compound  case  method  remark  ¹¹⁵In nuclear quadrupole coupling constant (C_Q) [MHz]  electric-field-gradient (EFG) asymmetry η
non-crystalline InGaZnO$_4$ formed by cooling at 3 kelvin per picosecond  In atom (bonded to 6 O at 2.17 to 2.45 Å), defect-free quenched configuration #8  DFT-r2SCAN  such values missed their lab check, which had only other elements; a learned potential made the glass  -130  0.42
amorphous indium-zinc oxide (1:1 In:Zn)  In atom (bonded to 5 O at 2.09 to 2.16 Å), defect-free quenched configuration #3  DFT-r2SCAN  such values missed their lab check, which had only other elements; a learned potential made the glass  286  0.36